r2SCAN meta-GGA predicts that LaYAl [I4mm] has an absorptive part of the interband relative permittivity at 0.5 eV of 84, an absorptive part of the interband relative permittivity at 0.75 eV of 53, an absorptive part of the interband relative permittivity at 1 eV of 44, an absorptive part of the interband relative permittivity at 1.25 eV of 32, an absorptive part of the interband relative permittivity at 1.5 eV of 21 and an absorptive part of the interband relative permittivity at 2 eV of 19. r2SCAN+rVV10 gives Ba3In8Bi3 [Immm] an absorptive part of the interband relative permittivity at 0.5 eV of 77, an absorptive part of the interband relative permittivity at 0.75 eV of 59, an absorptive part of the interband relative permittivity at 1 eV of 46, an absorptive part of the interband relative permittivity at 1.25 eV of 39, an absorptive part of the interband relative permittivity at 1.5 eV of 34 and an absorptive part of the interband relative permittivity at 2 eV of 20. r2SCAN meta-GGA gives tetragonal YPtAl<sub>6</sub> [P4/mmm, #123] an absorptive part of the interband relative permittivity at 3 eV of 20 and an absorptive part of the interband relative permittivity at 5 eV of 5.8. r2SCAN meta-GGA gives PdPt4S8 [R-3m] an absorptive part of the interband relative permittivity at 3 eV of 13 and an absorptive part of the interband relative permittivity at 5 eV of 4.4.